Computed values

CsNi2F6 (I41/amd), neutral F vacancy, 36-atom cell
functional: r2SCAN
mean outward relaxation of the nearest neighbours around the defect: 0.111 angstrom
largest displacement of a host atom: 0.242 angstrom

Au-Cu-Ni-Sn compound AuCu$_2$NiSn$_2$ (C2/m, #12), (100)-oriented surface, 6.5 Å film
functional: PBEsol
surface energy γ: 0.9 J/m^2

Ag$_2$AsMn$_2$S$_6$ (C2/m, #12)
functional: HSE12
remark: not the ground state
largest on-site spin moment: 3.604 μ_B

barium gold tin antimonide BaAu$_2$SnSb (I$\bar{4}$m2, #119), neutral V$_{Sn}$, 25-atom cell, from the pure elements
functional: PBEsol
formation energy E$_f$: 0.8 eV